rhombohedral Hg2Cd3S5 [#160] was studied in PET-OMat-S (machine-learned potential), where its lowest zone-center optical phonon frequency (negative if imaginary) equals 21.73 cm-1.
monoclinic Ca3La3AlGa2Si3 [#5] was studied in DFT-r2SCAN, where its lowest zone-center optical phonon frequency (negative if imaginary) equals 91.77 cm-1.
Within DFT (LDA), orthorhombic As2S5 [#43] is found to have a lowest zone-center optical phonon frequency (negative if imaginary) of 40.26 cm-1.
orthorhombic Cs2AuI [#63] was studied in DFT-PBEsol, where its lowest zone-center optical phonon frequency (negative if imaginary) equals 13.11 cm-1.
tetragonal Rh2NiAl [#123] was studied in DFT-PBEsol, where its lowest zone-center optical phonon frequency (negative if imaginary) equals 110.6 cm-1.
trigonal Zn2Hg2Se3Te [#156] was studied in DFT-r2SCAN, where its lowest zone-center optical phonon frequency (negative if imaginary) equals 17.31 cm-1.
Within DFT-PBEsol, cubic LiPd2Sn [#225] is found to have a lowest zone-center optical phonon frequency (negative if imaginary) of 119.6 cm-1.
monoclinic Cu2In2Se3S [#5] (P = 4 GPa) was studied in DFT-r2SCAN, where its lowest zone-center optical phonon frequency (negative if imaginary) equals 53.70 cm-1.
Within DFT-r2SCAN, tetragonal Ru4PtAl5 [#123] is found to have a lowest zone-center optical phonon frequency (negative if imaginary) of 69.73 cm-1.
monoclinic Cs2SrCd2S4 [#12] was studied in SevenNet-l3i5 (machine-learned potential), where its lowest zone-center optical phonon frequency (negative if imaginary) equals 37.75 cm-1.
Within DFT-r2SCAN, cubic V2MoFe [#225] is found to have a lowest zone-center optical phonon frequency (negative if imaginary) of 231.8 cm-1.
orthorhombic Y2Ir2In [#71] (ε_biax = +1.5% in the (100) plane) was studied in DFT-PBEsol, where its lowest zone-center optical phonon frequency (negative if imaginary) equals 81.24 cm-1.